At the HISS level, oxygen vacancy near the interface of silicon (110) with SiO$_{2}$ (2.6 Å into the amorphous SiO2 from interface 1, total charge 0, reaction: Si-Si + H2 → Si-H + H-Si) (remark: one path at one site in one model; may include a change elsewhere in the stack; not checked against measurements) shows a forward barrier of 2.29 eV, a reverse barrier of 3.27 eV and a reaction energy (final less initial state) of -0.97 eV.
At the r2SCAN level, a regular O atom near the interface of nitrided SiO2 on the polar faces of 4H-SiC (1.0 Å into the amorphous SiO2 from interface 1, the Si face, (0001), of 4H-SiC against nitrided SiO2, total charge +1, reaction: H in a bond of the channel → H on the interface's O) (remark: one path at one site in one model; not checked against measurements) shows a forward barrier of 0.74 eV, a reverse barrier of 1.52 eV and a reaction energy (final less initial state) of -0.77 eV.
According to HSE06, an O-vacancy center near the dielectric/semiconductor interface of HfO$_{2}$/SiO$_{2}$/s-Si$_{0.75}$Ge$_{0.25}$(001) (strained to Si) (2.6 Å into the amorphous SiO2 from interface 1, the upper (001) face of Si0.75Ge0.25 against SiO2, total charge 0, reaction: among the atoms of Si-Si + HF, a step that breaks F-H and forms Hf-O, O-Hf, Si-H and Si-F) (remark: one path at one site in one model; a more direct path may be much lower; the reactants have a lower arrangement; not checked against measurements) has a forward barrier of 0.78 eV.
At the HSE06 level, a regular Hf-O bond near the HfO$_{2}$(100) (orthorhombic)/SiO$_{2}$ (amorphous) interface (0.6 Å into the orthorhombic HfO2 from interface 1, total charge 0, reaction: Hf-O + H2O → Hf-OH + H-O) (remark: one path at one site in one model; a route with other bond changes is lower; not checked against measurements) shows a forward barrier of 0.99 eV and a reverse barrier of 0.83 eV.
According to RPBE, an unsaturated bond on a Si atom bonded to three other Si atoms, close to the interface of HfSiO$_{4}$ on Si(001) (0.5 Å into the Si from interface 2, the lower (001) face of Si against HfSiO4, total charge 0, reaction: Si-H + H2O → Si-OH + H2) (remark: one path at one site in one model; not checked against measurements) has a forward barrier of 1.16 eV, a reverse barrier of 1.68 eV and a reaction energy (final less initial state) of -0.52 eV.
At the r2SCAN level, a regular Si-O bond near the interface of SiO$_{2}$ on Si$_{0.75}$Ge$_{0.25}$(001) strained to Si (0.8 Å into the amorphous SiO2 from interface 1, total charge 0, reaction: Si-O + NH3 → Si-NH2 + H-O) (remark: one path at one site in one model; may include a change elsewhere in the stack; not checked against measurements) shows a forward barrier of 2.32 eV, a reverse barrier of 0.39 eV and a reaction energy (final less initial state) of 1.93 eV.
At the RPBE level, a near-interface Ga dangling bond backed by three As, Al$_{2}$O$_{3}$ on In$_{0.5}$Ga$_{0.5}$As(110) (0.8 Å into the In0.5Ga0.5As from interface 2, the lower (110) face of In0.5Ga0.5As against Al2O3, total charge 0, reaction: Ga-H → H in one of that atom's back bonds) (remark: one path at one site in one model; the bonds that change differ from those named; not checked against measurements) shows a forward barrier of 1.36 eV, a reverse barrier of 0.46 eV and a reaction energy (final less initial state) of 0.90 eV.
According to HSE06, a Ge dangling bond backed by two Si and one Ge near the interface of SiO$_{2}$ on relaxed Si$_{0.5}$Ge$_{0.5}$(001) (0.5 Å into the Si0.5Ge0.5 from interface 2, total charge 0, reaction: Ge-H → bare Ge + H in a nearby bond) (remark: one path at one site in one model; more than one step, with one saddle converged; this method missed its lab check) has a forward barrier of 2.26 eV.